Calculated properties

[PBEsol on r²SCAN+rVV10 geometries] a free-standing (001) film of 6 cation layers cut from tetragonal (P42/nmc) Hf0.5Zr0.5O2, indexed on a 3.6 × 3.6 × 5.2 Å cell, Hf and Zr in alternate planes, with 1 × (O replaced by 2 Cl) on each face per 26 Å² cell (remark: not checked against measurements; the film left that phase as it relaxed, and what it became depends on the search): area-normalized excess energy ΔE/2A (average of both faces, relative to the crystal and free HCl and H₂O at 0 K) = 0.487 J/m^2, energy measured from bulk monoclinic (P21/c) and reservoirs of free HCl and H₂O at 0 K = 236.5 meV per cation, ΔE_rxn per O exchanged for 2 Cl (clean-slab reference, HCl consumed, H₂O formed, negative if favored) = -1.453 eV, magnitude of the vacuum potential step across the slab = 0.00 eV